At the r2SCAN level, the Fe-Pd compound FePd$_{13}$ (C2/m) shows a net magnetization of 0.44 T and a DOS spin polarization at E$_F$ of -63 %.
According to r2SCAN, protactinium iron boride (PaFe$_2$B$_6$) (Immm) has a net magnetization of 0.42 T and a DOS spin polarization at E$_F$ of -9 %.
According to r²SCAN+U, lithium zinc nickel fluoride (LiZnNiF$_6$) (P4$_2$nm) has a net magnetization of 0.12 T.
At the r²SCAN+rVV10 level, strontium uranium sulfide (Sr$_2$U$_3$S$_8$) (C2/m) shows a net magnetization of 0.19 T and a DOS spin polarization at E$_F$ of 100 %.